Computed values

## an O vacancy near the interface of Al2O3/SiO2 on Si(001), 1.4 Å into the amorphous SiO2 from interface 4, the lower (001) face of Si against SiO2, at a site bonded to 2 Si, Fermi level at the VBM of Si, against O2 molecules
HISS results
remark: one site in one model; not checked against measurements
E_form(q = +1): 6.56 eV
E_form(q = 0): 6.37 eV
E_form(q = -1): 8.13 eV

## H₃O⁺-mediated Ge–Si bond hydrolysis in Ge(SiH₃)₂(OH)–SiH₃ (SiGe cluster model) in aqueous solution, 3 further explicit waters, etchant at 1 mol/L, direct path with no adduct
LC-ωPBE-D3(BJ)/SMD//B3LYP-D4 results
remark: this method missed its lab check; the change with temperature is unreliable; probably too high, as the hydronium must stay beside the bond; ωB97M-V's barriers for Ge and SiGe are far above those from measured etch rates
log10(k_Eyring/s⁻¹) per bond at 80 °C with 1 mol/L etchant: -16.9
log10(k_Eyring/s⁻¹) per bond at 160 °C with 1 mol/L etchant: -13.2

## heavily Cd-doped InAlP₂ (P-4m2) with 3.12% substitution on the Al sublattice (3.4×10²⁰ cm⁻³), ordered alloy, periodic array of neutral dopants, at the undoped r2SCAN lattice, no spin-orbit coupling
r2SCAN results
remark: not checked against measurements
ΔE_VBM (doped minus undoped, host cores aligned): 0.059 eV
unfolded weight at the valence band edge Ev: 90 %
proportion of the VBM wavefunction residing on Cd: 1.9 %
ΔEC on doping (host-core aligned): 0.027 eV
Bloch character retained by the conduction band edge: 98 %
Cd character at the bottom of the conduction band: 0.4 %

## Pt_Si + H near the Si₄O₅N₂/Si(001) interface, 3.4 Å into the Si from interface 1
HSE06 results
remark: one site in one model; one charge is only metastable; not checked against measurements
Et − Ev (-1/-2), Si: 1.34 eV

## a free-standing (101) film of 8 cation layers cut from polar orthorhombic (Pca21) ZrO2, polar axis c, with 1 × (O²⁻ added on the positive face and O²⁻ taken off on the negative face) per 37 Å² cell
r2SCAN+rVV10 results
remark: not checked against measurements; the bare film is only metastable
Δ(E_vac − E_VBM) relative to the bare film (bulk VBM, mean of the two faces): -0.64 eV

## adlayer of Me-amd on Al/Cu-terminated η2-CuAl(001) (axes b < c < a), 1.23 nm² cell, Me-amd: N,N'-dimethylacetamidinate
optB88-vdW//rev-vdW-DF2 results
remark: not checked against measurements
adlayer energy of formation normalized per adsorbate, 0.8 adsorbates per nm², reference gases CH₄, NH₃ and H₂: 1.89 eV
adlayer energy of formation normalized per adsorbate, 1.6 adsorbates per nm², reference gases CH₄, NH₃ and H₂: 1.94 eV
adlayer energy of formation normalized per adsorbate, 2.4 adsorbates per nm², reference gases CH₄, NH₃ and H₂: 1.99 eV
adlayer energy of formation normalized per adsorbate, 3.2 adsorbates per nm², reference gases CH₄, NH₃ and H₂: 2.21 eV
adlayer energy of formation normalized per adsorbate, 4.1 adsorbates per nm², reference gases CH₄, NH₃ and H₂: 2.77 eV

## the gas-phase dissociation TiF4(PH3) → TiF3(PH3) + F
CCSD(T)//ωB97X-D3(BJ) results
remark: not checked against measurements; some of this molecule's thresholds have a large triples correction
dissociation energy at 0 K: 5.56 eV

## wurtzite AlN, aluminum-site silicon paired with a vacancy on the nitrogen sublattice, charge +1, spin 1/2, about Cs symmetry, nucleus: Al with 3 N at 1.87 to 1.89 Å, 3.2 Å from the atom with the most spin
r2SCAN on HSE06 geometries results
remark: the isotropic part lacks core polarization
a_iso(²⁷Al): 67.7 MHz
b(²⁷Al) = (A∥ − A_iso)/2: 7.80 MHz

## HfO₄Zr [Pc, #7], oxygen-site carbon, on the O site with 2 Hf + 2 Zr neighbours at a mean 2.19 Å, net spin 1 μB at charge +3 and 0 μB at charge +2
DD-r2SCAN results
remark: it has rearranged away from the named sites; such values missed their lab check
E_rel (q = +3, from the q = +2 geometry): 1.20 eV
SHR in charge state +3, from the geometry of charge state +2: 33
ħω_eff, charge state q = +3, along the +3/+2 configuration coordinate: 31 meV
E_rel (q = +2, from the q = +3 geometry): 1.13 eV
SHR in charge state +2, from the geometry of charge state +3: 33
ħω_eff, charge state q = +2, along the +3/+2 configuration coordinate: 29 meV

## amorphous-phase Ga₂O₃, H atom (neighbours Ga at 1.54 Å (which has 3 O); nearest O at 2.45 and 2.63 Å) at an O vacancy holding one H (charge -1; as H on metal; the missing O was bonded to 3 Ga; nearest metals Ga at 1.7 Å, Ga at 1.9 Å, Ga at 2.1 Å, Ga at 3.1 Å and Ga at 3.3 Å)
HSE06 on r2SCAN geometries results
remark: such values missed their lab check, which had only other elements; a learned potential made the glass; metals trap two of the electrons; includes a lasting rearrangement of the glass
²H quadrupole coupling constant C_Q: 0.082 MHz
asymmetry parameter η of the electric field gradient tensor: 0.10

## (Mg, Sn)-codoped w-GaN with Mg on 25% and Sn on 25% of cation sites, stress-free, one quasi-random Ga24Mg12Sn12N48 cell, lowest unconstrained path found for polarization reversal in 48 formula units
HSE06 on r2SCAN+rVV10 geometries results
calculated band gap (at the transition state): 1.54 eV

## amorphous Ga-Zn oxide (Ga:Zn = 1:2), O atom (bonded to 2 Ga and 1 Zn; 3.61 Å from the defect) (the higher in coupling of 2 such) at an O vacancy (charge +2; the missing O was bonded to 4 Zn; nearest metals Zn at 2.2 Å, Zn at 2.6 Å, Zn at 2.8 Å, Ga at 3.1 Å and Zn at 3.3 Å)
r2SCAN results
remark: such values missed their lab check; a learned potential made the glass; includes a lasting rearrangement of the glass
nuclear quadrupole coupling constant C_Q of ¹⁷O: 5.70 MHz
asymmetry parameter η of the electric field gradient tensor: 0.76

## bare Pnma-NiSi(010) (shortest cell edge along b), Cl atom (bonded to Si and Ni of the surface) of reacted NbCl5 (split into Cl3Nb (on Ni and Si), Cl (on Si) and Cl (on Ni and Si)), coverage 0.89 per nm²
PBEsol ΔSCF on r2SCAN+rVV10 geometries results
remark: not checked against measurements; the thin slab distorts; the surface is metastable, as it has a lower form; other products may be lower
ΔEB(Cl 2p3/2) + Φ(adsorbate-free surface), relative to the average over 5 Cl bonded to Nb in gaseous NbCl₅: -2.79 eV

## hydroxylated wz-ZnO(0001) (5.6 μ-OH nm⁻²), intact adsorbed PH3, coverage 0.92 per nm²
r2SCAN on r2SCAN+rVV10 geometries results
remark: the slab has an unscreened polarization field; a bond of the surface opens
adsorbate-induced vacuum level shift relative to the adsorbate-free surface: -0.10 eV

## free-standing wurtzite (P6_3mc) GaN(0001) slab with 7 cation layers, 2×2 cell, with 3 × (OH⁻ added on the positive face and H⁺ added on the negative face), doped with 1 Al for Ga per 35 Å² cell, dopants in the outermost cation layer at the polarization's positive face
r2SCAN+rVV10 results
remark: this method missed its lab check
E(Al in the given layer) − E(Al at the film center): -0.512 eV per Al

## Re atom inserted into amorphous Ru₃₇Ta₃₇N₂₆, relaxed from the largest voids, mean over sites
RPBE on r2SCAN geometries results
remark: the same calculation in r2SCAN missed its lab check; a learned potential made the glass; single hops understate the barrier to diffusion
activation energy of the lowest-barrier elementary jump: 1.40 eV
solution energy at the saddle point of the lowest-barrier hop, relative to bulk Re: 3.01 eV

## shorted MIM capacitor with a wurtzite Al₀.₆₇Sc₀.₃₃N(0001) dielectric and Mo(110) electrodes, 8 cation planes thick, ordered alloy with zigzag chains of the rarer cation, bcc Mo strained to fit the film, abrupt single-domain model, polarized from bottom to top, with one N vacancy in the outermost layer at the top interface, one per 83 Å², neutral cell
LDA on r2SCAN+rVV10 geometries results
remark: not checked against measurements
uncorrected E_form per vacancy with μ set by N₂ at 0 K: 3.34 eV

## α-cristobalite SiO₂(101) with 4.9 × 10¹⁴ NH₂ cm⁻², etch step (*O)3SiF + HF(g) + NH3(g) → (*O)2SiF2 + *OH + NH3(g) (HF breaking the Si-O back bond, with NH3 as the proton's relay), 1.63 nm² cell
HSE06-D3(BJ)//r2SCAN+rVV10 with a CCSD(T) cluster correction results
remark: not checked against measurements; the surface is metastable, as it has a lower form
coadsorption energy E_coads of both reactant molecules (negative = bound): -1.03 eV
relative energy of the separated products (separated reactants = 0): 0.14 eV
ΔE (separated reactants → adsorbed products): -0.16 eV

## amorphous In-Ga-Zn oxide (In:Ga:Zn = 1:2:1), Ga atom (bonded to 6 O at 1.92 to 2.16 Å), defect-free, quenched sample 8
LAK on r2SCAN geometries results
remark: such values missed their lab check; a learned potential made the glass
gallium-71 quadrupolar coupling C_Q: -8.5 MHz

## Si₂Cl₆* → 2 SiCl₃* over Cl-covered, Si-terminated NiSi₂(111) at an Cl density of 7.8 nm⁻², 1.15 nm² cell
RPBE//rev-vdW-DF2 results
remark: only an estimate, as no saddle converged; the reactant is unbound in this method, so this means little
transition-state energy relative to the adsorbed reactant: 2.62 eV

## RuTi [Pm-3m, #221], solute Ir atoms, rich limits set by the pure elements or spontaneous vacancies, ignoring other compounds
PBEsol on r2SCAN geometries results
remark: the same calculation in r2SCAN missed its lab check; this route is in doubt
equilibrium activation energy for diffusion by the Ru vacancy mechanism, relative to its most stable site (Ru-rich limit): 7.12 eV
Ru-rich equilibrium activation enthalpy of diffusion via V_Ti, with its most stable site as the zero of energy: 6.04 eV
Ti-rich equilibrium activation enthalpy of diffusion via V_Ru, with its most stable site as the zero of energy: 5.61 eV
equilibrium activation energy for diffusion by the Ti vacancy mechanism, relative to its most stable site (Ti-rich limit): 10.57 eV

## the reaction SiH(CH3)3* → Si(CH3)3* + H* on Ru(0001) precovered with 3.1 Me-amd per nm², 1.59 nm² cell, Me-amd: N,N'-dimethylacetamidinate
optB88-vdW//rev-vdW-DF2 results
remark: the same calculation in rev-vdW-DF2 missed its lab check on clean surfaces' barriers; the barrier may be too high, as the path starts above the reactants' lowest state
transition-state energy relative to the adsorbed reactant: 1.22 eV
apparent activation barrier, referenced to the gas-phase reactant: 0.67 eV

## amorphous HfO2 with 6.7 OH per nm², F atom (bonded to Ti, and to Hf of the surface) of intact adsorbed TiF4, coverage 0.84 per nm²
r2SCAN on r2SCAN+rVV10 geometries results
remark: one small patch, and a learned potential made the glass; partly dissociated, with a bond stretched by over 18%; a bond of the surface opens
Bader charge on F in the ground state: -0.75 e
F Bader charge (core-hole state, incl. hole charge): -0.01 e
screening electrons gained by the adsorbate with the core hole (Bader count, which overstates charge transfer): 0.21

## amorphous In-Ga-Zn oxide (In:Ga:Zn = 2:3:1), O atom (bonded to 2 In and 1 Ga; 2.96 Å from the defect) at an O vacancy with one H 2.5 Å away (charge -1; as H on metal; the missing O was bonded to 2 In, 1 Ga and 1 Zn; the metals nearest to the vacant site are In at 1.6 Å, Ga at 1.7 Å, Zn at 2.3 Å, In at 2.6 Å and In at 3.5 Å)
HSE06 on r2SCAN geometries results
remark: such values missed their lab check; a learned potential made the glass; metals trap two of the electrons, and in HSE06 such forms are almost never as stable as charge +1
nuclear quadrupole coupling constant C_Q of ¹⁷O: 5.20 MHz